{"compound": "Sr2TiNbO6", "space_group": "P4/mmm, tetragonal", "method": "r2SCAN+U", "real part of the relative permittivity at 633 nm": 1.4, "imaginary part of the dielectric function at 633 nm": 0.18}
{"compound": "Ni7Ge4", "space_group": "Imm2", "method": "r2SCAN", "real part of the relative permittivity at 633 nm": -3.5, "imaginary part of the dielectric function at 633 nm": 14}
{"compound": "Zr8Rh3Ag", "space_group": "P4/mmm, tetragonal", "method": "r2SCAN", "real part of the relative permittivity at 633 nm": 0.48, "imaginary part of the dielectric function at 633 nm": 27}
{"compound": "LaCu2", "space_group": "I4_1/amd, tetragonal", "method": "r2SCAN", "real part of the relative permittivity at 633 nm": -13, "imaginary part of the dielectric function at 633 nm": 15}